When a V_O–F complex near the o-Hf0.5Zr0.5O2(100)/a-SiO2 interface (1.8 Å from interface 2, on the orthorhombic Hf0.5Zr0.5O2 side) is calculated with HISS (remark: one site in one model; shallow levels aren't counted), the stable charge across the gap of orthorhombic Hf0.5Zr0.5O2 is 1 e.

When the band of the free N-H stretch of hydrogen-bonded NH2 bonded to Hf and Si (the higher in wavenumber of 2 such; one mode per cell) at the reacting site after the step N-HfCl(NH2)2* + NH3 → N-Hf(NH2)3* + HCl (earlier: HfCl4 binds at N-H and loses Cl as HCl, then NH3 replaces the grafted group's Cl with NH2, releasing HCl (twice)) on β-Si3N4(0001) with 6.0 NH2 and 6.0 NH per nm² (1.5 nm² cell) is calculated with DFT (PBEsol) (remark: such values missed their lab check in r2SCAN+rVV10; the product may have lower forms), the harmonic vibrational wavenumber ν̃ is 3468 cm⁻¹.

We ran LAK on r2SCAN geometries on an In atom (neighbours O at 2.08, 2.09, 2.22 and 2.27 Å; nearest metal Zn at 2.97 Å; 1.92 Å from the defect) with the most spin in its sphere at an O vacancy with one H 3.9 Å away (charge 0; as H on metal; the missing O was bonded to 1 In and 3 Zn; the metals nearest to the vacant site are In at 1.9 Å, Zn at 1.9 Å, In at 2.4 Å, In at 2.6 Å and Zn at 3.2 Å) in a-In-Zn-O (cation ratio In:Zn = 1:2) (remark: a learned potential made the glass; it may ionize in a larger cell; this form is never the stable one in HSE06) and found that its s-like net spin within the atom's PAW radius is 0.060 electrons, its p-electron spin moment of the atom within its PAW sphere is 0.047 electrons and its d-orbital spin population in the atom's PAW sphere is 0.005 electrons.

When the band of the Si-O stretch of OH bonded to Hf and Si (one mode per cell) at the reacting site after the step O-SiMe3* + HfCl4 → O-HfCl3* + SiMe3Cl (earlier: SiMe3(NMe2) binds at O-H and loses NMe2 as HNMe2) on alpha-cristobalite SiO2 (101) surface carrying 4.9 × 10¹⁴ single silanols/cm² (A_cell = 1.6 nm²) is calculated with rev-vdW-DF2 (remark: not checked against measurements; the product may have lower forms; less sure, as it couples to atoms that were held), the per-cell infrared absorption intensity for light polarized normal to the surface is 31 km/mol.

When the gas-phase protonolysis (CH3C5H4)Pt(CH3)3 + HI → Pt(CH3)3I + CH3C5H5 (MeCpH: 1-methylcyclopentadiene) is calculated with ωB97X-D3(BJ), the reaction entropy change ΔS at 298 K and a pressure of 1 bar is 49.1 J/(mol K).

When the reaction Hf(N(CH3)2)3(NH3)(Cp)* → Hf(N(CH3)2)3(Cp)* + NH3* on Hf/N-terminated HfN(100) is calculated with harmonic transition-state theory on optB88-vdW//rev-vdW-DF2 (remark: the same calculation in rev-vdW-DF2 missed its lab check on barriers), the log₁₀ of the forward rate constant kf (s⁻¹) at 200 °C is 11.2, the log₁₀ of the forward rate constant kf (s⁻¹) at 300 °C is 11.5, the log₁₀ of the forward rate constant kf (s⁻¹) at 400 °C is 11.7 and the 300 °C reverse rate constant per site at unit coverages, log10(k/s⁻¹) is 6.5.

We ran r2SCAN-D4/SMD//B3LYP-D4 with 12 explicit outer waters on the acid dissociation [Ca(C2HO4)(H2O)6]⁺ ⇌ [Ca(C2O4)(H2O)6] + H⁺ in water (ligand, in any protonation state: oxalate) (remark: the same calculation in ωB97M-V/SMD missed its lab check; the method's mean absolute error on like measurements is 2.6 log units) and found that its −log₁₀ Ka (T = 25 °C) is 1.7.

We ran optB88-vdW//rev-vdW-DF2 on the reaction Ir(CH2CHCHCH2)(Cp)* → Ir(CH2CHCCH2)(Cp)* + H* on Ir(111) precovered with 1.9 (Cp) per nm² (lateral cell area: 1.61 nm²) (remark: the same calculation in rev-vdW-DF2 missed its lab check on clean surfaces' barriers; the layer has a lower arrangement that the search missed; any barrier to entering the layer is left out) and found that its TS energy vs. gas-phase reactant is -0.66 eV.